Calculated properties

* Zr2Pd9Sb (P4/mmm): DFT-r2SCAN interband ε$_2$ at 0.5 eV 25, interband ε$_2$ at 0.75 eV 37, interband ε$_2$ at 1 eV 29, interband ε$_2$ at 1.25 eV 32, interband ε$_2$ at 1.5 eV 34, interband ε$_2$ at 2 eV 31
* Br$_4$Cl$_3$SeTa$_3$ (P3m1): r2SCAN+rVV10 ab-plane hole mass 7.3 mₑ, hole mass parallel to the c-axis 9.8 mₑ
* Hf3TiSb2 (Immm): DFT-r2SCAN distance between the nearest titanium and antimony atoms 2.87 Å, distance between the nearest hafnium and titanium atoms 2.88 Å, distance between the nearest hafnium and antimony atoms 2.90 Å
* CaIr$_4$Sn$_6$ (I-42m): DFT-r2SCAN partial DOS of Ca 3d states at E$_F$ per eV and Ca atom 0.10, partial DOS of Ir 5d states at E$_F$ per eV and Ir atom 0.18, partial DOS of Sn 5s states at E$_F$ per eV and Sn atom 0.020, partial DOS of Sn 5p states at E$_F$ per eV and Sn atom 0.17
* Sr$_2$GaCmO$_5$ (Fmmm): DFT-r2SCAN ΔH$_f$ -2.92 eV per atom
* Er4YAl15 (R-3m): DFT-r2SCAN Al–Al nearest-neighbor distance 2.71 Å, distance between the nearest erbium and aluminum atoms 2.95 Å, distance between the nearest yttrium and aluminum atoms 3.02 Å
* C8H12O2S (P21): DFT-HSE06 calculated electronic band gap 5.65 eV
* Ge$_5$Y$_2$ (Pmmn): DFT-r2SCAN C$_{44}$ 55.9 GPa, C$_{55}$ 58.1 GPa, C$_{66}$ 71.7 GPa